DFT results

formula; method; remark; Eb for penetration through the sheet, from the landing site [eV]
single Nb atom on freestanding pristine monolayer 1H-NbS2; RPBE on rev-vdW-DF2 geometries; not checked against measurements; 2.65